crystal; functional; reflectance (450 nm) [%]; reflectance (550 nm) [%]; reflectance (633 nm) [%]; reflectance (650 nm) [%]
GaZrCo₂ Heusler alloy; r²SCAN; 51; 45; 45; 46